First-principles data

formula	symmetry	case	method	result
Ta3Cu	#123	-	revTPSS	density of states within about 0.2 eV of the Fermi level 0.946 states/eV per atom; mean Fermi velocity 3.509 10⁵ m/s
TiNi2Si2	#69	-	GGA-PBEsol	theoretical band gap 0.00 eV
BaCa3Ag2	#99	-	HSE06 hybrid DFT	volume 34.9 Å³/atom
RuAl3	Pmmn	-	HSE06 hybrid DFT	density of states within about 0.2 eV of the Fermi level 0.488 states/eV per atom
Ga2Al3PBi4	#160	-	HSE06 hybrid DFT	density of states within about 0.2 eV of the Fermi level 0.027 states/eV per atom
Pb3Se4	#55	-	DFT-LDA	bulk modulus 29 GPa
NaBiF6 (sodium hexafluorobismuthate)	#148	-	r2SCAN meta-GGA	density 4.718 g/cm³; mean distance to the nearest neighbour 2.044 Å
CaGe3S4	Pm	+2.4% biaxial strain in the (010) plane	DFT-LDA	mean in-plane stress, positive in tension 1.751 GPa